Simulation summary

* BaNiO3(11-20) (P63/mmc)/CsHgF3(110) (Pm-3m) heterojunction: r²SCAN+rVV10 with HSE06 band edges (remark: this method missed its lab check) band offset VBM(film) − VBM(substrate) 0.15 eV
* FeNi4 in Immm, no. 71: r²SCAN with spin–orbit coupling magnetic anisotropy energy density 0.085 MJ/m³, MCA energy 0.0057 meV per magnetic atom [experimental value: FeNi4 (Fm-3m): magnetic anisotropy constant = 0.00015 MJ/m³ (K1)]
* Ti2Co2Ir2ZnIn in P-4m2, 193Ir Mössbauer spectrum: r²SCAN quadrupole splitting (QS) at the Ir site -0.14 mm/s, EFG V_zz (Ir) -0.82 ×10²¹ V/m², η of the EFG at Ir 0.82
* CaRuIrGe2 in I-4m2, no. 119: r²SCAN EFG V_zz (Ru) 2.73 ×10²¹ V/m²
* amorphous W62Ta27Ni11 (at.%): r²SCAN (remark: a learned potential made the glass) Young modulus 156.251 GPa
* Rb6ReP4 in P63mc, no. 186: r²SCAN+rVV10 ρλ along the worst axis 543 ×10⁻¹⁶ Ω m²
* IrZn3 in Pmmn, 193Ir Mössbauer spectrum: r²SCAN quadrupole splitting (QS) at the Ir site -0.72 mm/s, EFG V_zz (Ir) -4.52 ×10²¹ V/m², η of the EFG at Ir 0.45
* Ba2InNbO6 in Fm-3m, no. 225, W substituting for Nb (W_Nb): r²SCAN with HSE06 band edges zero-phonon transition energy for hole capture by the q = 0 defect 4.14 eV
* GeIrS in P21/c, no. 14: r²SCAN EFG V_zz (Ir) 17.0 ×10²¹ V/m², η of the EFG at Ir 0.27
* ScTi4Co5 in P4/mmm, no. 123: r²SCAN with spin–orbit coupling orbital moment of Sc for c-axis magnetisation -0.008 Bohr magnetons, μ_orb of Sc (spins ∥ a) -0.008 Bohr magnetons
* Sn2Sb2Te5 in P-3m1, no. 164: r²SCAN with spin–orbit coupling (remark: The undoped crystal's own electrons and holes change the coefficient by 10 μV/K or more up to 10¹⁸ per cm³ at 300 K, up to 10¹⁹ at 600 K and up to 10²⁰ at 900 K, and the second set's often at heavier doping and lower temperature too. Those values hang on the gap, and on giving electrons and holes the same relaxation time. r2SCAN usually makes a gap too narrow. HSE06 gives these bands a gap of 0.15 eV) undoped thermopower S at 900 K with relaxation time inversely proportional to the DOS 19 μV K⁻¹
* SrCaTeSe in R3m, no. 160, Li substituting for Sr (Li_Sr): r²SCAN+rVV10 with HSE06 band edges (remark: further charges may be stable) relaxation energy for electron capture in charge state 0 0.37 eV, avg. phonon energy (e⁻ capture at q = 0) 20 meV, lower limit of the Huang-Rhys parameter for electron capture at q = 0 18.8, classical electron capture barrier ΔE_b (initial charge 0) 1.87 eV, emission peak energy for radiative electron capture in charge state 0 1.67 eV, PL FWHM (300 K, electron capture, initial charge 0) 0.33 eV
* Sc2Ni3IrSn4 in P-4m2, no. 115, 193Ir Mössbauer spectroscopy: r²SCAN quadrupole splitting (QS) at the Ir site -0.97 mm/s, EFG V_zz (Ir) -6.31 ×10²¹ V/m², η of the EFG at Ir 0.00
* Ag2PF6 in C2/c: r²SCAN reflection dip wavelength λ_dip 440 nm, reflectance R(λ_dip) 7 %
* MnCoAl2 in P4/mmm, no. 123: r²SCAN with spin–orbit coupling magnetic anisotropy energy density 0.85 MJ/m³, MCA energy 0.13 meV per magnetic atom, anisotropy field 4.5 T, dimensionless magnetic hardness (κ) 2.17, upper limit of the energy product 45 kJ/m³
* Ba2V2Te2O11 in P21/m, no. 11, single point on the r2SCAN geometry: G0W0@PBE theoretical energy band gap 5.16 eV